First-principles data

BiNF3 (#15) by r²SCAN shifted to the HSE06 gap + SOC => direct-transition absorption onset at α = 1 × 10⁴ cm⁻¹ 5.87 eV, calculated onset energy in excess of the band gap E_g 0.01 eV, direct-transition absorption onset at α = 10 × 10⁴ cm⁻¹ 6.06 eV, coefficient of direct absorption for 589 nm light 0.00 per μm, ideal solar cell efficiency for a 0.5 μm thick absorber with direct absorption only 0.0 %
C12H20CuN12Na2O18 (P-1) by r²SCAN+rVV10 shifted to the HSE06 gap => direct-transition absorption onset at α = 1 × 10⁴ cm⁻¹ 5.04 eV, calculated onset energy in excess of the band gap E_g 0.51 eV, direct-transition absorption onset at α = 10 × 10⁴ cm⁻¹ 7.20 eV, coefficient of direct absorption for 589 nm light 0.00 per μm, ideal solar cell efficiency for a 0.5 μm thick absorber with direct absorption only 0.0 %
RbWO(P2O7) (P21/c) by r²SCAN+U shifted to the HSE06 gap => direct-transition absorption onset at α = 1 × 10⁴ cm⁻¹ 5.09 eV, calculated onset energy in excess of the band gap E_g 2.26 eV, direct-transition absorption onset at α = 10 × 10⁴ cm⁻¹ 5.34 eV, coefficient of direct absorption for 589 nm light 0.00 per μm, ideal solar cell efficiency for a 0.5 μm thick absorber with direct absorption only 1.3 %
LiYCr2O8 (I-4m2) by r²SCAN shifted to the HSE06 gap => direct-transition absorption onset at α = 1 × 10⁴ cm⁻¹ 3.64 eV, calculated onset energy in excess of the band gap E_g 0.18 eV, direct-transition absorption onset at α = 10 × 10⁴ cm⁻¹ 4.10 eV, coefficient of direct absorption for 589 nm light 0.00 per μm, ideal solar cell efficiency for a 0.5 μm thick absorber with direct absorption only 0.7 %